Simulation summary

Crystal, Space group, Method, Remark, K0 [GPa]
Ag3In2Sn2, C2/m, PET-MAD-S 1.6 (machine-learned potential), -, 57
monoclinic Eu2ZnIn3, Cm, PET-OMat-S (machine-learned potential), -, 40
In4Ga2SbP5, C2, PET-OMAD-S (machine-learned potential), -, 63
orthorhombic TiRu2Ni2Al3, Amm2, DFT-PBEsol, -, 198
cubic PdNiSb, F-43m, DFT-PBEsol, -, 145
SrAgAl2Si, Imm2, PET-MAD-S 1.6 (machine-learned potential), -, 67
MoFe2Pt3, P4/mmm, DFT-PBEsol, -, 249
cubic V2Al3, P4132, DFT-PBEsol, -, 131
trigonal InBi4Te7, P-3m1, rVV10, -, 35
tetragonal Pt2Si, I4/mmm, DFT-r2SCAN, -, 228
tetragonal Ir4Al, I4/m, optPBE-vdW, -, 278
Y2FeGa6, Fm-3m, DFT-r2SCAN, -, 87
monoclinic Mg6STe3Se2, C2/m, N12, -, 54
cubic Ba2FeNbO6, Fm-3m, CHGNet 0.3.0 (machine-learned potential), not the ground state, 130
monoclinic Cu3Ag6Pd3Sn4, Cm, SevenNet-0 (machine-learned potential), -, 97
trigonal HfLi3AuHg, P3m1, MACE-MPA-0 (machine-learned potential), -, 39